DFT results

Crystal, Space group, Case, Functional, Electron work function [eV]
Ni₃Ti₃GeSi₂ (101̄0), P6̄2m, slab thickness = 10.5 Å, r2SCAN meta-GGA, 3.6